{"formula": "TiSn₂TaSe₃S₅", "sg": "Pm, No. 6", "xc": "LDA", "remark": "doubtful: it includes the strain energy of another functional's geometry", "alloy formation enthalpy from the P2/m parent compounds TiSn₂TaS₈ and TiSn₂TaSe₈ [meV/atom]": 1.519}